PBEsol gives Ruddlesden-Popper Sr2ZrO4 (at p = 8 GPa) a lattice parameter a of 4.030 angstrom, a c-axis length of 12.42 angstrom, a ρ_calc of 5.441 g/cm^3, a mean nearest-neighbor separation of 2.118 angstrom, a smallest first-neighbour distance of oxygen of 2.015 angstrom and a distance from O to its farthest first-shell neighbor of 2.313 angstrom. PBE gives tetragonal TiTaMo6 [P4/mmm] a density of electronic states g(E) within roughly 0.2 eV on either side of the Fermi level of 0.584 states/eV per atom.